Calculated properties

With LDA, we obtain for (Ba, W) co-doped monoclinic Hf0.5Zr0.5O2 (P21/c) with 6.25% Ba and 6.25% W on the cation sites (fully relaxed Hf14Zr14Ba2W2O64 supercell, one special quasi-random structure) (remark: not checked against measurements) a mean optical permittivity of 5.29.
With r2SCAN+rVV10, we obtain for La/H co-substituted polar orthorhombic HfO2, La at 6.25% of the cation sublattice and H at 3.12% of the anion sublattice (fully relaxed Hf30La2O62H2 supercell, one special quasi-random structure) (remark: not checked against measurements) a mean optical permittivity of 4.74.
Calculations on ZrO2 in the tetragonal P42/nmc structure with Tb replacing 12.5% of the cations, charge-balanced by vacancies on 3.12% of the O sites (fully relaxed Zr28Tb4O62 supercell, one special quasi-random structure) with PBEsol (remark: not checked against measurements) yield a mean optical permittivity of 5.42.
With PBEsol, we obtain for (Sc, Mo) co-doped monoclinic Hf0.5Zr0.5O2 (P21/c) with 12.5% Sc and 6.25% Mo on the cation sites (fully relaxed Hf13Zr13Sc4Mo2O64 supercell, one special quasi-random structure) (remark: not checked against measurements) a mean optical permittivity of 5.42.
With r2SCAN+rVV10, we obtain for tetragonal (P42/nmc) ZrO2 with Sc on 12.5% of the cation sites and compensating vacancies on 3.12% of the O sites (clamped to the polar phase's (001) plane at +2% biaxial strain, in its own lowest orientation, one quasi-random Zr28Sc4O62 cell) (remark: not checked against measurements; the tetragonal cell is distorted, and is tetragonal only on average) a mean optical permittivity of 4.74.
With PBEsol, we obtain for vacancy-compensated Ga-doped Pca2₁ Hf0.25Zr0.75O2, Ga on 12.5% of cation sites and vacancies on 3.12% of O sites (fully relaxed Zr21Hf7Ga4O62 supercell, one special quasi-random structure) (remark: not checked against measurements; the polar phase is strongly distorted) a mean optical permittivity of 5.23.
With LDA, we obtain for HfO2 in the tetragonal P42/nmc structure with Lu replacing 6.25% of the cations, charge-balanced by vacancies on 1.56% of the O sites (+2% biaxial strain relative to the polar phase's (001) plane, lowest-energy orientation for this phase, one Hf30Lu2O63 SQS cell) (remark: not checked against measurements; the tetragonal cell is distorted, and is tetragonal only on average) a mean optical permittivity of 4.97.
Calculations on polar orthorhombic (Pca21) HfO2 with Al on 3.12% of the cation sites, Sc on 3.12% of the cation sites and compensating vacancies on 1.56% of the O sites (stress-free, one quasi-random Hf30AlScO63 cell) with LDA (remark: not checked against measurements) yield a mean optical permittivity of 5.09.
With r2SCAN, we obtain for (Sc, W)-codoped t-ZrO2 (P42/nmc) with dopants on 12.5% and 6.25% of cation sites, respectively (fully relaxed Zr26Sc4W2O64 supercell, one special quasi-random structure) (remark: not checked against measurements; the tetragonal cell is distorted, and is tetragonal only on average) a mean optical permittivity of 5.08.
Calculations on (Ca, W)-codoped t-ZrO2 (P42/nmc) with dopants on 3.12% and 3.12% of cation sites, respectively (fully relaxed Zr30CaWO64 supercell, one special quasi-random structure) with PBEsol (remark: not checked against measurements) yield a mean optical permittivity of 5.57.
With r2SCAN+rVV10, we obtain for polar o-ZrO2 co-doped on the cation sublattice with Sr (6.25%) and W (6.25%) (fully relaxed Zr28Sr2W2O64 supercell, one special quasi-random structure) (remark: not checked against measurements) a mean optical permittivity of 5.09.
With r2SCAN+rVV10, we obtain for polar o-HfO2 co-doped on the cation sublattice with Mg (3.12%) and Nb (6.25%) (fully relaxed Hf29Nb2MgO64 supercell, one special quasi-random structure) (remark: not checked against measurements) a mean optical permittivity of 4.82.
With HSE06, we obtain for polar o-Hf0.5Zr0.5O2 co-doped on the cation sublattice with Ba (6.25%) and Nb (12.5%) (fully relaxed Hf13Zr13Nb4Ba2O64 supercell, one special quasi-random structure) (remark: not checked against measurements) a mean optical permittivity of 4.69.
Calculations on (Ba, Nb) co-doped monoclinic HfO2 (P21/c) with 6.25% Ba and 12.5% Nb on the cation sites (fully relaxed Hf26Nb4Ba2O64 supercell, one special quasi-random structure) with HSE06 (remark: not checked against measurements) yield a mean optical permittivity of 4.37.